Simulation summary

compound	case	method	WF [eV]
Pd₄Cu₃Ga₂	(10-10) film, roughly 7 angstroms thick, using the ordered phase's crystallographic axes	r2SCAN meta-GGA	4.6